First-principles data

According to LDA, the monoclinic Hf3N7Ti2Zr2(100) surface (C2/m, monoclinic) (9.8 Å thick layer) (remark: doubtful: it includes the strain energy of another functional's geometry) has a surface energy per unit area of 2.4 J/m2.